ordered Sc₀.₇₅In₀.₂₅N [Cmmm], (001)-plane biaxial strain: -1.2%; LDA; average electron effective mass 0.25 mₑ
CdO₂Pb, atomically thin sheet, both in-plane lattice constants changed by +1%; PBE+D3; average electron effective mass 0.74 mₑ
HfPtS₄ [P2/m], uniaxial strain ε = +1.6% along [001]; rev-vdW-DF2; average electron effective mass 0.41 mₑ
BaGe₂MgO₈Sr₂ [P-3m1], (0001)-plane biaxial strain: -1.5%; PBE+D3(BJ); average electron effective mass 0.38 mₑ
KScTi2O6 [Amm2]; PBEsol (remark: doubtful); average electron effective mass 2.17 mₑ
CFKO₃Sr [P-6m2], uniaxial strain ε = +4.5% along [0001]; LDA; average electron effective mass 0.58 mₑ
cubic perovskite I₃PbRb; PBEsol; average electron effective mass 0.15 mₑ
O₈SiTi₃ [Cmmm], +2.4% shear, axes [010] and [100]; PBEsol (remark: doubtful); average electron effective mass 1.09 mₑ
CdO₂Sn [P4mm], same cell size and shape as SnZnO₂; PBE+D3(BJ); average electron effective mass 0.34 mₑ
O₈Si₃Ti [P3m1], (10-10)-plane biaxial strain: +4.5%, cell clamped out of plane; GLLB-SC (remark: doubtful); average electron effective mass 7.67 mₑ
alpha-AlLiO₂ [R-3m]; PBEsol+D3(BJ); average electron effective mass 0.52 mₑ
BrI₃S₄Sb₄ [Pm], ε = +1% along [001], all other strain components zero; PBE+D3(BJ); average electron effective mass 0.35 mₑ
Cd₂MgSSe₂ [Imm2]; PBE; average electron effective mass 0.13 mₑ
BaSrTi2O6 [I4mm], +1.5% shear strain between [001] and [100]; mBJ; average electron effective mass 1.09 mₑ
O₆PbSr₂Zr [Fm-3m]; PBEsol; average electron effective mass 0.38 mₑ
InN₆Sc₂Y₃ [P2/m], uniaxial strain ε = +1.5% along [100]; PBEsol; average electron effective mass 0.24 mₑ
wurtzite MgO [P6₃mc], same cell size and shape as ZnO; LDA; average electron effective mass 0.33 mₑ
GaO₈P₂Sc [P-4], (001)-plane biaxial strain: +2%, cell clamped out of plane; r2SCAN; average electron effective mass 0.68 mₑ
Ga₃O₆Sc [R3]; PBEsol; average electron effective mass 0.31 mₑ
ordered Sn₀.₂₅Ge₀.₇₅O₂ [Cmmm]; PBE; average electron effective mass 0.18 mₑ
Al₂GaInO₆ [R3], (10-10)-plane biaxial strain: -3.6%; LDA; average electron effective mass 0.34 mₑ
ordered Hf₀.₂₅Ti₀.₇₅O₂ [Immm], uniaxial strain ε = -0.75% along [010]; r2SCAN (remark: doubtful); average electron effective mass 1.11 mₑ
AlBBaF₂O₃ [P-62c]; PBEsol; average electron effective mass 0.45 mₑ
WMo3S8 [Imm2], +1.5% uniaxial strain along [100], other dimensions held; GFN1-xTB (tight binding); average electron effective mass 0.81 mₑ